## the reaction RuO(OH)* + H* → RuO* + H2O* on Ru(10-15)
harmonic transition-state theory on r²SCAN+rVV10//rev-vdW-DF2 results
remark: the same calculation in rev-vdW-DF2 missed its lab check on barriers
log10 of the forward rate constant in s⁻¹ at 200 °C, per site at unit coverages: -3.5
log10 of the forward rate constant in s⁻¹ at 300 °C, per site at unit coverages: -0.5
log10 of the forward rate constant in s⁻¹ at 400 °C, per site at unit coverages: 1.6
log10(k_rev/s⁻¹) at 300 °C, per site at unit coverages: 3.2

## the reaction Al(N(CH3)2)2(CH3)* → Al(N(CH3)2)2* + CH3* on Al-terminated Al3Ta(110)
harmonic transition-state theory on r²SCAN+rVV10//rev-vdW-DF2 results
remark: the same calculation in rev-vdW-DF2 missed its lab check on barriers
log10 k_fwd (s⁻¹) at 200 °C: 1.3
log10 k_fwd (s⁻¹) at 300 °C: 3.4
log10 k_fwd (s⁻¹) at 400 °C: 4.9
log10(k_rev/s⁻¹) at 300 °C, per site at unit coverages: 8.1
log10 of the reactive sticking coefficient at 300 °C: 0.0

## breakdown of CHCHC* into CHC* and CH* on an Rh(111) surface carrying a preadsorbed I layer of 4.0 atoms per nm², supercell area of 1.01 nm²
harmonic transition-state theory on r²SCAN+rVV10//rev-vdW-DF2 results
remark: the same calculation in rev-vdW-DF2 missed its lab check on clean surfaces' barriers; the slab's lower magnetic state isn't used
log10 k_fwd (s⁻¹) at 200 °C: 0.6
log10 k_fwd (s⁻¹) at 300 °C: 2.8
log10 k_fwd (s⁻¹) at 400 °C: 4.4
log10(k_rev/s⁻¹) at 300 °C, per site at unit coverages: 4.7

## reaction Al(N(CH3)2)I2* → AlI2* + N(CH3)2* on Al-terminated θ-CuAl2(001)
harmonic transition-state theory on RPBE//rev-vdW-DF2 results
log10 k_fwd (s⁻¹) at 200 °C: 5.6
log10 k_fwd (s⁻¹) at 300 °C: 7.0
log10 k_fwd (s⁻¹) at 400 °C: 7.9
log10(k_rev/s⁻¹) at 300 °C, per site at unit coverages: 7.6
log10 of the reactive sticking coefficient at 300 °C: -2.3

## reaction Ti(CH3NCH2)(N(CH3)2)3* → Ti(N(CH3)2)3* + CH3NCH2* on Al-terminated γ-TiAl(110)
harmonic transition-state theory on optB88-vdW//rev-vdW-DF2 results
remark: the same calculation in rev-vdW-DF2 missed its lab check on barriers; a lower path, on which other bonds change too, may exist
log10 k_fwd (s⁻¹) at 200 °C: 7.3
log10 k_fwd (s⁻¹) at 300 °C: 8.5
log10 k_fwd (s⁻¹) at 400 °C: 9.3
log10(k_rev/s⁻¹) at 300 °C, per site at unit coverages: 0.6

## dissociation of adsorbed CH3OH into adsorbed CH2OH and H on Mo(110) with 1.7 preadsorbed ethylbenzene molecules per nm², 1.75 nm² cell, PhEt: ethylbenzene
harmonic transition-state theory on r²SCAN+rVV10//rev-vdW-DF2 results
remark: the same calculation in rev-vdW-DF2 missed its lab check on clean surfaces' barriers; the search may have missed a lower arrangement of the layer
log10 k_fwd (s⁻¹) at 200 °C: 6.8
log10 k_fwd (s⁻¹) at 300 °C: 7.7
log10 k_fwd (s⁻¹) at 400 °C: 8.3
log10(k_rev/s⁻¹) at 300 °C, per site at unit coverages: 0.8

## the reaction IrO(Me-amd)* → Ir(Me-amd)* + O* on Ir(111), Me-amd: N,N'-dimethylacetamidinate
harmonic transition-state theory on RPBE//rev-vdW-DF2 results
remark: the barrier may be far too high, as the path may not begin at the reactant's lowest pose
log10 k_fwd (s⁻¹) at 200 °C: 7.9
log10 k_fwd (s⁻¹) at 300 °C: 9.0
log10 k_fwd (s⁻¹) at 400 °C: 9.8
log10(k_rev/s⁻¹) at 300 °C, per site at unit coverages: 6.0

## B–N bond scission of BN* to B* + N* over the Si termination of CoSi2(111)
harmonic transition-state theory on rev-vdW-DF2 results
remark: this method missed its lab check on barriers; the saddle has no imaginary mode on a rigid slab
log10 k_fwd (s⁻¹) at 200 °C: -7.1
log10 k_fwd (s⁻¹) at 300 °C: -3.7
log10 k_fwd (s⁻¹) at 400 °C: -1.2

## AlHI2_ads → AlHI_ads + I_ads on aluminum-terminated Al3Ti(110)
harmonic transition-state theory on RPBE//rev-vdW-DF2 results
log10 k_fwd (s⁻¹) at 200 °C: 9.9
log10 k_fwd (s⁻¹) at 300 °C: 10.4
log10 k_fwd (s⁻¹) at 400 °C: 10.7
log10(k_rev/s⁻¹) at 300 °C, per site at unit coverages: 11.5
log10 of the reactive sticking coefficient at 300 °C: 0.0

## splitting of CHNH2* into NH2* and CH* on the tetragonal WSi2(112) surface with silicon as the outermost layer
harmonic transition-state theory on optB88-vdW//rev-vdW-DF2 results
remark: the same calculation in rev-vdW-DF2 missed its lab check on barriers; the surface itself rearranges
log10 k_fwd (s⁻¹) at 200 °C: 7.0
log10 k_fwd (s⁻¹) at 300 °C: 8.0
log10 k_fwd (s⁻¹) at 400 °C: 8.7
log10(k_rev/s⁻¹) at 300 °C, per site at unit coverages: -6.1

## scission of surface-bound N2 to 2 surface-bound N atoms on the Al/Ir termination of IrAl(110)
harmonic transition-state theory on optB88-vdW//rev-vdW-DF2 results
remark: the same calculation in rev-vdW-DF2 missed its lab check on barriers; a much lower path may exist
log10 k_fwd (s⁻¹) at 200 °C: -17.6
log10 k_fwd (s⁻¹) at 300 °C: -12.5
log10 k_fwd (s⁻¹) at 400 °C: -8.8
log10(k_rev/s⁻¹) at 300 °C, per site at unit coverages: -6.9
log10 of the reactive sticking coefficient at 300 °C: -23.6

## the reaction H2O* + I* → HI* + OH* on Co/Si-terminated CoSi(100)
harmonic transition-state theory on r²SCAN+rVV10//rev-vdW-DF2 results
remark: the same calculation in rev-vdW-DF2 missed its lab check on barriers; the slab's lower magnetic state isn't used
log10 of the forward rate constant in s⁻¹ at 200 °C, per site at unit coverages: 5.7
log10 of the forward rate constant in s⁻¹ at 300 °C, per site at unit coverages: 6.9
log10 of the forward rate constant in s⁻¹ at 400 °C, per site at unit coverages: 7.7

## reaction Rh(cyclo[CCHCHCHCH])(CO)2* → Rh(CO)2* + cyclo[CCHCHCHCH]* on Si-terminated MnP-type RhSi(011) (axes b < a < c)
harmonic transition-state theory on RPBE//rev-vdW-DF2 results
log10 k_fwd (s⁻¹) at 200 °C: 6.3
log10 k_fwd (s⁻¹) at 300 °C: 7.5
log10 k_fwd (s⁻¹) at 400 °C: 8.3
log10(k_rev/s⁻¹) at 300 °C, per site at unit coverages: 3.4

## reaction Rh(PF3)2* + AlH3Cl* → RhH(PF3)2* + AlH2Cl* on the Al/Rh-terminated RhAl(110) surface
harmonic transition-state theory on r²SCAN+rVV10//rev-vdW-DF2 results
remark: the same calculation in rev-vdW-DF2 missed its lab check on barriers; only an estimate, as no saddle converged
log10 of the forward rate constant in s⁻¹ at 200 °C, per site at unit coverages: -6.4
log10 of the forward rate constant in s⁻¹ at 300 °C, per site at unit coverages: -3.1
log10 of the forward rate constant in s⁻¹ at 400 °C, per site at unit coverages: -0.7
log10(k_rev/s⁻¹) at 300 °C, per site at unit coverages: -6.8

## CHNH* → CH* + NH* on Si-terminated NiSi2(111)
harmonic transition-state theory on r²SCAN+rVV10//rev-vdW-DF2 results
remark: the same calculation in rev-vdW-DF2 missed its lab check on barriers; the surface itself rearranges
log10 k_fwd (s⁻¹) at 200 °C: -8.2
log10 k_fwd (s⁻¹) at 300 °C: -4.4
log10 k_fwd (s⁻¹) at 400 °C: -1.8
log10(k_rev/s⁻¹) at 300 °C, per site at unit coverages: 2.4

## the reaction Si3H8* → SiH3SiH2* + SiH3* on Si-terminated C54-TiSi2(111) precovered with 8.8 Si per nm², 1.36 nm² cell
harmonic transition-state theory on r²SCAN+rVV10//rev-vdW-DF2 results
remark: the same calculation in rev-vdW-DF2 missed its lab check on clean surfaces' barriers
log10 k_fwd (s⁻¹) at 200 °C: 3.2
log10 k_fwd (s⁻¹) at 300 °C: 4.8
log10 k_fwd (s⁻¹) at 400 °C: 5.9
log10(k_rev/s⁻¹) at 300 °C, per site at unit coverages: -4.4
log10 of the reactive sticking coefficient at 300 °C: -8.0

## scission of chemisorbed Nb(CO) into adsorbed Nb and adsorbed CO on Si-terminated NbSi2(10-12)
harmonic transition-state theory on optB88-vdW//rev-vdW-DF2 results
remark: the same calculation in rev-vdW-DF2 missed its lab check on barriers; the surface itself rearranges
log10 k_fwd (s⁻¹) at 200 °C: 4.7
log10 k_fwd (s⁻¹) at 300 °C: 6.3
log10 k_fwd (s⁻¹) at 400 °C: 7.4
log10(k_rev/s⁻¹) at 300 °C, per site at unit coverages: 9.8

## the reaction SiH3Cl* → SiH2Cl* + H* on Ni-terminated δ-Ni2Si(100) (axes b < a < c)
harmonic transition-state theory on rev-vdW-DF2 results
remark: this method missed its lab check on barriers; it probably has a faster way to split
log10 k_fwd (s⁻¹) at 200 °C: 12.9
log10 k_fwd (s⁻¹) at 300 °C: 13.0
log10 k_fwd (s⁻¹) at 400 °C: 13.0
log10(k_rev/s⁻¹) at 300 °C, per site at unit coverages: 9.3
log10 of the reactive sticking coefficient at 300 °C: 0.0

## the reaction CH2CCH* → CH2CC* + H* on N-terminated ε-TaN(10-11)
harmonic transition-state theory on rev-vdW-DF2 results
remark: this method missed its lab check on barriers
log10 k_fwd (s⁻¹) at 200 °C: 3.0
log10 k_fwd (s⁻¹) at 300 °C: 4.8
log10 k_fwd (s⁻¹) at 400 °C: 6.1
log10(k_rev/s⁻¹) at 300 °C, per site at unit coverages: 4.1

## elementary reaction SiH* → H* + Si* on the Si-terminated (011) surface of PtSi in the b < a < c axis setting
harmonic transition-state theory on optB88-vdW//rev-vdW-DF2 results
remark: the same calculation in rev-vdW-DF2 missed its lab check on barriers
log10 k_fwd (s⁻¹) at 200 °C: 8.8
log10 k_fwd (s⁻¹) at 300 °C: 9.6
log10 k_fwd (s⁻¹) at 400 °C: 10.1
log10(k_rev/s⁻¹) at 300 °C, per site at unit coverages: 6.8

## reaction cyclo[CH2CH2CH2CHCHCH]* → chd* + H* on Ru/Si-terminated CsCl-type RuSi(110), chd: 1,3-cyclohexadiene
harmonic transition-state theory on rev-vdW-DF2 results
remark: this method missed its lab check on barriers
log10 k_fwd (s⁻¹) at 200 °C: 6.4
log10 k_fwd (s⁻¹) at 300 °C: 7.5
log10 k_fwd (s⁻¹) at 400 °C: 8.4
log10(k_rev/s⁻¹) at 300 °C, per site at unit coverages: 6.0

## reaction AlH2(Cp)* → AlH(Cp)* + H* on Al/Ni-terminated NiAl(110)
harmonic transition-state theory on rev-vdW-DF2 results
remark: this method missed its lab check on barriers; no saddle, as the path falls straight to the products
log10 k_fwd (s⁻¹) at 200 °C: 11.3
log10 k_fwd (s⁻¹) at 300 °C: 11.4
log10 k_fwd (s⁻¹) at 400 °C: 11.4
log10(k_rev/s⁻¹) at 300 °C, per site at unit coverages: 10.6
log10 of the reactive sticking coefficient at 300 °C: 0.0

## surface reaction CH3N(CH3)CH2C(CH3)(O)O_ads → CH3N(CH3)CH2C(CH3)O_ads + O_ads on single-crystal Cu(111)
harmonic transition-state theory on RPBE//rev-vdW-DF2 results
log10 k_fwd (s⁻¹) at 200 °C: 10.5
log10 k_fwd (s⁻¹) at 300 °C: 10.9
log10 k_fwd (s⁻¹) at 400 °C: 11.3

## reaction Mo((CH3)3CN)* → MoN* + CH3C(CH3)CH3* on Mo/N-terminated β-Mo2N(001)
harmonic transition-state theory on rev-vdW-DF2 results
remark: this method missed its lab check on barriers; the program warned about an electronic state; the barrier may be too low, as DFT didn't follow the whole path
log10 k_fwd (s⁻¹) at 200 °C: -2.6
log10 k_fwd (s⁻¹) at 300 °C: 0.2
log10 k_fwd (s⁻¹) at 400 °C: 2.2

## reaction Sc(cyclo[CCHCHCHCH])* → Sc* + cyclo[CCHCHCHCH]* on Al/Sc-terminated Al3Sc(111) precovered with 10.3 N per nm², supercell area of 1.16 nm²
harmonic transition-state theory on r²SCAN+rVV10//rev-vdW-DF2 results
remark: the same calculation in rev-vdW-DF2 missed its lab check on clean surfaces' barriers; the surface itself rearranges; the layer rearranges into a higher form than its reference, and a lower one may exist; the barrier may be far too high, as the path may not begin at the reactant's lowest pose; the saddle has no imaginary mode on a rigid slab; may include a further rebuilding of the surface
log10 k_fwd (s⁻¹) at 200 °C: 0.6
log10 k_fwd (s⁻¹) at 300 °C: 2.7
log10 k_fwd (s⁻¹) at 400 °C: 4.2

## surface reaction between Al(CH3)2* and WOCl4* giving Al(CH3)2Cl* and WOCl3* on tungsten (110)
harmonic transition-state theory on RPBE//rev-vdW-DF2 results
remark: the saddle is only one stage's, and another may be higher; the barrier may be too low, as DFT didn't follow the whole path; DFT didn't follow the whole path
log10 of the forward rate constant in s⁻¹ at 200 °C, per site at unit coverages: 6.5
log10 of the forward rate constant in s⁻¹ at 300 °C, per site at unit coverages: 7.3
log10 of the forward rate constant in s⁻¹ at 400 °C, per site at unit coverages: 7.9
log10(k_rev/s⁻¹) at 300 °C, per site at unit coverages: -2.0

## dissociation of adsorbed OH into adsorbed H and O on Al/Co-terminated CoAl(110)
harmonic transition-state theory on rev-vdW-DF2 results
remark: this method missed its lab check on barriers
log10 k_fwd (s⁻¹) at 200 °C: 6.0
log10 k_fwd (s⁻¹) at 300 °C: 7.3
log10 k_fwd (s⁻¹) at 400 °C: 8.2
log10(k_rev/s⁻¹) at 300 °C, per site at unit coverages: 0.6

## the reaction MoOCl4* + SiCl3* → MoOCl3* + SiCl4* on Si-terminated Mo3Si(110)
harmonic transition-state theory on optB88-vdW//rev-vdW-DF2 results
remark: the same calculation in rev-vdW-DF2 missed its lab check on barriers
log10 of the forward rate constant in s⁻¹ at 200 °C, per site at unit coverages: 4.4
log10 of the forward rate constant in s⁻¹ at 300 °C, per site at unit coverages: 5.8
log10 of the forward rate constant in s⁻¹ at 400 °C, per site at unit coverages: 6.8
log10(k_rev/s⁻¹) at 300 °C, per site at unit coverages: 12.0

## CH2OH* dissociation to CHOH* + H* over the hexagonal MoSi2(10-11) surface with Si termination
harmonic transition-state theory on r²SCAN+rVV10//rev-vdW-DF2 results
remark: the same calculation in rev-vdW-DF2 missed its lab check on barriers; the surface itself rearranges
log10 k_fwd (s⁻¹) at 200 °C: 3.3
log10 k_fwd (s⁻¹) at 300 °C: 5.1
log10 k_fwd (s⁻¹) at 400 °C: 6.4

## CHC_ads → C2_ads + H_ads on silicon-terminated Mo5Si3(110)
harmonic transition-state theory on optB88-vdW//rev-vdW-DF2 results
remark: the same calculation in rev-vdW-DF2 missed its lab check on barriers; the barrier may be far too high, as the path may not begin at the reactant's lowest pose
log10 k_fwd (s⁻¹) at 200 °C: -4.1
log10 k_fwd (s⁻¹) at 300 °C: -1.2
log10 k_fwd (s⁻¹) at 400 °C: 0.9
log10(k_rev/s⁻¹) at 300 °C, per site at unit coverages: 6.2